When AlMnMoW (space group F-43m, cubic) is calculated with MACE-MPA-0 (machine-learned potential), the lowest ω_opt(Γ) (< 0 if imaginary) is 141.0 1/cm.

When LaN₃Zr₂ (space group I4/mmm, tetragonal) is calculated with MACE-MPA-0 (machine-learned potential), the enthalpy of formation is -1.46 eV per atom.

When Mg2Hg2Se3Te (space group R3m) (on the lattice of Cd2Hg2Se3Te) is calculated with N12-SX, the calculated energy band gap is 0.75 eV.

When CdHgMgSe₃ (space group Imm2, orthorhombic) is calculated with PET-MAD-S 1.6 (machine-learned potential), the mean atomic volume is 28.3 Å³ per atom.